Computed values

We ran DFT (LDA) on Sr2CaAl7 (P-4m2) (remark: doubtful: it includes the strain energy of another functional's geometry) and found that its enthalpy of formation is -0.20 eV atom⁻¹.

We ran SevenNet-l3i5 (machine-learned potential) on tin ditelluride (Fd-3m) and found that its GH is 6.09 GPa, its E_Hill is 16.32 GPa, its elastic constant C11 is 22.27 GPa, its elastic constant C12 is 14.45 GPa, its elastic constant C44 is 8.19 GPa and its VRH Poisson's ratio is 0.341.